* Fe3SiTe2 [#194]: rVV10 lowest ω_opt(Γ) (< 0 if imaginary) 17.55 cm-1
* BaLa2SnO6 [#148]: MACE-MPA-0 (machine-learned potential) lowest ω_opt(Γ) (< 0 if imaginary) 78.86 cm-1
* GdNiIn4Ge2 [#166]: MACE-MPA-0 (machine-learned potential) lowest ω_opt(Γ) (< 0 if imaginary) 48.77 cm-1
* Ag2SnWO6 [#146]: CHGNet 0.3.0+D3(BJ) (machine-learned potential) lowest ω_opt(Γ) (< 0 if imaginary) 59.95 cm-1
* TiSi3C4 [#38]: MACE-MPA-0 (machine-learned potential) lowest ω_opt(Γ) (< 0 if imaginary) 132.6 cm-1
* Ta4RuCo7 [#10]: SevenNet-0 (machine-learned potential) lowest ω_opt(Γ) (< 0 if imaginary) 20.72 cm-1
* Pb4MgSe2Te3 [#107]: GFN1-xTB (tight binding) lowest ω_opt(Γ) (< 0 if imaginary) -60.15 cm-1
* La2AsBi [#123]: GGA-PBEsol lowest ω_opt(Γ) (< 0 if imaginary) 57.50 cm-1
* La8As2Te4SeS [#12]: PET-OMat-S (machine-learned potential) lowest ω_opt(Γ) (< 0 if imaginary) 58.92 cm-1
* Co4PdCu [Cm]: MACE-MPA-0 (machine-learned potential) lowest ω_opt(Γ) (< 0 if imaginary) 115.0 cm-1
* K3AgH4 [#44]: GGA-PBEsol lowest ω_opt(Γ) (< 0 if imaginary) -149.5 cm-1
* TcPt3O6 [#65]: MACE-MPA-0 (machine-learned potential) lowest ω_opt(Γ) (< 0 if imaginary) 28.34 cm-1
* Ga5P2As2Sb [#5]: GFN1-xTB (tight binding) lowest ω_opt(Γ) (< 0 if imaginary) 66.16 cm-1
* Co3AgPt2Sb6 [#148]: PET-OMat-S (machine-learned potential) lowest ω_opt(Γ) (< 0 if imaginary) 70.11 cm-1
* Lu3Se2S [#71]: PET-MAD-S 1.6 (machine-learned potential) lowest ω_opt(Γ) (< 0 if imaginary) 56.39 cm-1
* In3Ga2As3Sb2 [#119]: PET-MAD-S 1.6 (machine-learned potential) lowest ω_opt(Γ) (< 0 if imaginary) 42.16 cm-1